gas-phase reaction MgCpF → MgCp + F by a collision-limit estimate on CCSD(T)//PBE0-D3(BJ) (remark: not checked against measurements) => log10 of an upper bound on the high-pressure rate constant in s⁻¹ (200 °C) -48.3, log10 of an upper bound on the high-pressure rate constant in s⁻¹ (300 °C) -37.0, log10 of an upper bound on the high-pressure rate constant in s⁻¹ (400 °C) -29.0
gas-phase reaction SnF → Sn + F by a collision-limit estimate on r2SCAN-D4//PBE0-D3(BJ) (remark: not checked against measurements; spin-orbit coupling is treated only roughly) => log10 of an upper bound on the high-pressure rate constant in s⁻¹ (200 °C) -37.5, log10 of an upper bound on the high-pressure rate constant in s⁻¹ (300 °C) -28.5, log10 of an upper bound on the high-pressure rate constant in s⁻¹ (400 °C) -22.1
gas-phase reaction GaMe2(Me-amd) → GaMe2 + Me-amd, Me-amd: N,N'-dimethylacetamidinato by a collision-limit estimate on ωB97M(2)//PBE0-D3(BJ) (remark: not checked against measurements) => log10 of an upper bound on the high-pressure rate constant in s⁻¹ (200 °C) -26.2, log10 of an upper bound on the high-pressure rate constant in s⁻¹ (300 °C) -18.1, log10 of an upper bound on the high-pressure rate constant in s⁻¹ (400 °C) -12.5
gas-phase reaction GeMe3(OiPr) → GeMe2(OiPr) + Me by a collision-limit estimate on PBE0-D3(BJ) (remark: not checked against measurements) => log10 of an upper bound on the high-pressure rate constant in s⁻¹ (200 °C) -17.1, log10 of an upper bound on the high-pressure rate constant in s⁻¹ (300 °C) -10.9, log10 of an upper bound on the high-pressure rate constant in s⁻¹ (400 °C) -6.5
gas-phase reaction MoH5 → MoH4 + H by a collision-limit estimate on PBE0-D3(BJ) (remark: not checked against measurements) => log10 of an upper bound on the high-pressure rate constant in s⁻¹ (200 °C) -6.8, log10 of an upper bound on the high-pressure rate constant in s⁻¹ (300 °C) -2.9, log10 of an upper bound on the high-pressure rate constant in s⁻¹ (400 °C) -0.1
gas-phase reaction InMe2(OSiH3) → InMe(OSiH3) + Me by a collision-limit estimate on ωB97M(2)//PBE0-D3(BJ) (remark: not checked against measurements) => log10 of an upper bound on the high-pressure rate constant in s⁻¹ (200 °C) -11.2, log10 of an upper bound on the high-pressure rate constant in s⁻¹ (300 °C) -6.1, log10 of an upper bound on the high-pressure rate constant in s⁻¹ (400 °C) -2.5
the gas-phase reaction SiH(OMe)3 → Si(OMe)3 + H by a collision-limit estimate on ωB97M-V//PBE0-D3(BJ) (remark: not checked against measurements) => log10 of an upper bound on the high-pressure rate constant in s⁻¹ (200 °C) -29.0, log10 of an upper bound on the high-pressure rate constant in s⁻¹ (300 °C) -21.0, log10 of an upper bound on the high-pressure rate constant in s⁻¹ (400 °C) -15.4
gas-phase reaction CdCl → Cd + Cl by a collision-limit estimate on PBE0-D3(BJ) (remark: not checked against measurements) => log10 of an upper bound on the high-pressure rate constant in s⁻¹ (200 °C) -8.0, log10 of an upper bound on the high-pressure rate constant in s⁻¹ (300 °C) -4.2, log10 of an upper bound on the high-pressure rate constant in s⁻¹ (400 °C) -1.5
the gas-phase reaction RuCp(dmpd) → RuCp + dmpd, dmpd: 2,4-dimethylpentadienyl by a collision-limit estimate on ωB97M-V//PBE0-D3(BJ) (remark: not checked against measurements; unsure, as CCSD(T) disagrees) => log10 of an upper bound on the high-pressure rate constant in s⁻¹ (200 °C) -34.0, log10 of an upper bound on the high-pressure rate constant in s⁻¹ (300 °C) -24.4, log10 of an upper bound on the high-pressure rate constant in s⁻¹ (400 °C) -17.7
gas-phase reaction GeH3Ph → GeH3 + Ph by a collision-limit estimate on PBE0-D3(BJ) (remark: not checked against measurements) => log10 of an upper bound on the high-pressure rate constant in s⁻¹ (200 °C) -21.0, log10 of an upper bound on the high-pressure rate constant in s⁻¹ (300 °C) -14.2, log10 of an upper bound on the high-pressure rate constant in s⁻¹ (400 °C) -9.4
gas-phase reaction AlMe2(SiH3) → AlMe(SiH3) + Me by a collision-limit estimate on CCSD(T)//PBE0-D3(BJ) (remark: not checked against measurements) => log10 of an upper bound on the high-pressure rate constant in s⁻¹ (200 °C) -19.1, log10 of an upper bound on the high-pressure rate constant in s⁻¹ (300 °C) -12.7, log10 of an upper bound on the high-pressure rate constant in s⁻¹ (400 °C) -8.1
gas-phase reaction SbCl3(SMe2) → SbCl3 + Me2S by a collision-limit estimate on ωB97M(2)//PBE0-D3(BJ) (remark: not checked against measurements; at the collision or kT/h limit) => log10 of an upper bound on the high-pressure rate constant in s⁻¹ (200 °C) 13.0
gas-phase reaction Fe(CO)4(SMe2) → Fe(CO)4 + Me2S by a collision-limit estimate on PBE0-D3(BJ) (remark: not checked against measurements; a ground state's spin is unsure) => log10 of an upper bound on the high-pressure rate constant in s⁻¹ (200 °C) 7.1, log10 of an upper bound on the high-pressure rate constant in s⁻¹ (300 °C) 9.3, log10 of an upper bound on the high-pressure rate constant in s⁻¹ (400 °C) 10.9
gas-phase reaction Zr(NCO)(NMe2)3 → Zr(NMe2)3 + NCO by a collision-limit estimate on ωB97M(2)//PBE0-D3(BJ) (remark: not checked against measurements) => log10 of an upper bound on the high-pressure rate constant in s⁻¹ (200 °C) -40.2, log10 of an upper bound on the high-pressure rate constant in s⁻¹ (300 °C) -29.9, log10 of an upper bound on the high-pressure rate constant in s⁻¹ (400 °C) -22.7
gas-phase reaction Fe(CO)4(PEt3) → Fe(CO)4 + PEt3 by a collision-limit estimate on PBE0-D3(BJ) (remark: not checked against measurements; a ground state's spin is unsure) => log10 of an upper bound on the high-pressure rate constant in s⁻¹ (200 °C) -2.0, log10 of an upper bound on the high-pressure rate constant in s⁻¹ (300 °C) 2.1, log10 of an upper bound on the high-pressure rate constant in s⁻¹ (400 °C) 4.9
the gas-phase reaction RuCpEt(CO)2 → RuEt(CO)2 + Cp by a collision-limit estimate on PBE0-D3(BJ) (remark: not checked against measurements) => log10 of an upper bound on the high-pressure rate constant in s⁻¹ (200 °C) -18.9, log10 of an upper bound on the high-pressure rate constant in s⁻¹ (300 °C) -12.0, log10 of an upper bound on the high-pressure rate constant in s⁻¹ (400 °C) -7.2
gas-phase reaction Te(NEtMe)2 → Te(NEtMe) + NEtMe by a collision-limit estimate on ωB97M-V//PBE0-D3(BJ) (remark: not checked against measurements) => log10 of an upper bound on the high-pressure rate constant in s⁻¹ (200 °C) 2.1, log10 of an upper bound on the high-pressure rate constant in s⁻¹ (300 °C) 5.4, log10 of an upper bound on the high-pressure rate constant in s⁻¹ (400 °C) 7.6
gas-phase reaction BiH2(NiPr2) → BiH2 + NiPr2 by a collision-limit estimate on r2SCAN-D4//PBE0-D3(BJ) (remark: not checked against measurements) => log10 of an upper bound on the high-pressure rate constant in s⁻¹ (200 °C) 4.4, log10 of an upper bound on the high-pressure rate constant in s⁻¹ (300 °C) 6.8, log10 of an upper bound on the high-pressure rate constant in s⁻¹ (400 °C) 8.6
gas-phase reaction SeH(nPr) → SeH + nPr by a collision-limit estimate on ωB97M(2)//PBE0-D3(BJ) (remark: not checked against measurements) => log10 of an upper bound on the high-pressure rate constant in s⁻¹ (200 °C) -11.7, log10 of an upper bound on the high-pressure rate constant in s⁻¹ (300 °C) -6.5, log10 of an upper bound on the high-pressure rate constant in s⁻¹ (400 °C) -2.9
gas-phase reaction CrO2Me2 → CrO2Me + Me by a collision-limit estimate on PBE0-D3(BJ) (remark: not checked against measurements) => log10 of an upper bound on the high-pressure rate constant in s⁻¹ (200 °C) -5.4, log10 of an upper bound on the high-pressure rate constant in s⁻¹ (300 °C) -1.2, log10 of an upper bound on the high-pressure rate constant in s⁻¹ (400 °C) 1.7
the gas-phase reaction Pd(nacnac)2 → Pd(nacnac) + nacnac, nacnac: N,N'-dimethyl-2,4-pentanediiminato by a collision-limit estimate on r2SCAN-D4//PBE0-D3(BJ) (remark: not checked against measurements) => log10 of an upper bound on the high-pressure rate constant in s⁻¹ (200 °C) -11.2, log10 of an upper bound on the high-pressure rate constant in s⁻¹ (300 °C) -5.2, log10 of an upper bound on the high-pressure rate constant in s⁻¹ (400 °C) -1.0
gas-phase reaction VCl3(OtBu) → VCl3 + OtBu by a collision-limit estimate on ωB97M(2)//PBE0-D3(BJ) (remark: not checked against measurements) => log10 of an upper bound on the high-pressure rate constant in s⁻¹ (200 °C) -20.7, log10 of an upper bound on the high-pressure rate constant in s⁻¹ (300 °C) -13.7, log10 of an upper bound on the high-pressure rate constant in s⁻¹ (400 °C) -8.8
the gas-phase reaction [GaH2(NEtMe)]2 → 2 GaH2(NEtMe) by a collision-limit estimate on PBE0-D3(BJ) (remark: not checked against measurements) => log10 of an upper bound on the high-pressure rate constant in s⁻¹ (200 °C) 0.4, log10 of an upper bound on the high-pressure rate constant in s⁻¹ (300 °C) 3.9, log10 of an upper bound on the high-pressure rate constant in s⁻¹ (400 °C) 6.4
the gas-phase reaction MgCp2(NH3) → MgCp2 + NH3 by a collision-limit estimate on ωB97M-V//PBE0-D3(BJ) (remark: not checked against measurements) => log10 of an upper bound on the high-pressure rate constant in s⁻¹ (200 °C) 11.9, log10 of an upper bound on the high-pressure rate constant in s⁻¹ (300 °C) 12.6, log10 of an upper bound on the high-pressure rate constant in s⁻¹ (400 °C) 13.1
the gas-phase reaction Hf(nPr)(OMe)3 → Hf(OMe)3 + nPr by a collision-limit estimate on r2SCAN-D4//PBE0-D3(BJ) (remark: not checked against measurements) => log10 of an upper bound on the high-pressure rate constant in s⁻¹ (200 °C) -9.0, log10 of an upper bound on the high-pressure rate constant in s⁻¹ (300 °C) -3.7, log10 of an upper bound on the high-pressure rate constant in s⁻¹ (400 °C) 0.1
gas-phase reaction SnH2(NMe3) → SnH2 + NMe3 by a collision-limit estimate on ωB97M(2)//PBE0-D3(BJ) (remark: not checked against measurements) => log10 of an upper bound on the high-pressure rate constant in s⁻¹ (200 °C) 5.6, log10 of an upper bound on the high-pressure rate constant in s⁻¹ (300 °C) 7.6, log10 of an upper bound on the high-pressure rate constant in s⁻¹ (400 °C) 9.0
gas-phase reaction SnF4(PMe3) → SnF4 + PMe3 by a collision-limit estimate on r2SCAN-D4//PBE0-D3(BJ) (remark: not checked against measurements) => log10 of an upper bound on the high-pressure rate constant in s⁻¹ (200 °C) 2.1, log10 of an upper bound on the high-pressure rate constant in s⁻¹ (300 °C) 4.9, log10 of an upper bound on the high-pressure rate constant in s⁻¹ (400 °C) 6.9
gas-phase reaction Hf(CH2SiMe3)Cl3 → HfCl3 + CH2SiMe3 by a collision-limit estimate on CCSD(T)//PBE0-D3(BJ) (remark: not checked against measurements) => log10 of an upper bound on the high-pressure rate constant in s⁻¹ (200 °C) -17.4, log10 of an upper bound on the high-pressure rate constant in s⁻¹ (300 °C) -10.9, log10 of an upper bound on the high-pressure rate constant in s⁻¹ (400 °C) -6.3
the gas-phase reaction Hf(MeCp)I3 → Hf(MeCp)I2 + I by a collision-limit estimate on ωB97M-V//PBE0-D3(BJ) (remark: not checked against measurements) => log10 of an upper bound on the high-pressure rate constant in s⁻¹ (200 °C) -18.5, log10 of an upper bound on the high-pressure rate constant in s⁻¹ (300 °C) -12.2, log10 of an upper bound on the high-pressure rate constant in s⁻¹ (400 °C) -7.8
gas-phase reaction [ZrMe4]2 → 2 ZrMe4 by a collision-limit estimate on ωB97M-V//PBE0-D3(BJ) (remark: not checked against measurements; at the collision or kT/h limit) => log10 of an upper bound on the high-pressure rate constant in s⁻¹ (200 °C) 13.0
gas-phase reaction Ta(NMe2) → Ta + NMe2 by a collision-limit estimate on ωB97M-V//PBE0-D3(BJ) (remark: not checked against measurements; spin-orbit coupling is treated only roughly) => log10 of an upper bound on the high-pressure rate constant in s⁻¹ (200 °C) -15.6, log10 of an upper bound on the high-pressure rate constant in s⁻¹ (300 °C) -10.0, log10 of an upper bound on the high-pressure rate constant in s⁻¹ (400 °C) -6.1
gas-phase reaction YCl2(hmds) → YCl2 + hmds, hmds: bis(trimethylsilyl)amido by a collision-limit estimate on CCSD(T)//PBE0-D3(BJ) (remark: not checked against measurements) => log10 of an upper bound on the high-pressure rate constant in s⁻¹ (200 °C) -35.2, log10 of an upper bound on the high-pressure rate constant in s⁻¹ (300 °C) -25.3, log10 of an upper bound on the high-pressure rate constant in s⁻¹ (400 °C) -18.3